CuPtHf [Cmcm] by r²SCAN => NN Cu–Cu separation 2.56 Å, NN Pt–Cu separation 2.66 Å, NN Hf–Pt separation 2.71 Å
CoLa₂B₁₀ [Pbam] by r²SCAN => NN B–B separation 1.71 Å, NN Co–B separation 2.11 Å, NN La–B separation 2.90 Å